clean Si(100)-p(2×2) with buckled dimers, one impact of a neutral 25 eV Kr atom, incidence: normal, aim offset: 0.1 Å from the highest Si, impact parameters: 0.10 Å (Si, top) and 1.82 Å (Si, 1.4 Å below top), slab: 0 K, depth origin: highest host atom (negative = above) by r2SCAN molecular dynamics (remark: one trajectory, not a mean) -> slab kinetic energy at 69.8 fs 9.96 eV, slab kinetic energy at 121.3 fs 6.39 eV, slab kinetic energy at 205.3 fs 8.24 eV, slab kinetic energy at 304.3 fs 6.56 eV, slab kinetic energy at 358.3 fs 6.64 eV, slab kinetic energy at 400.3 fs 5.44 eV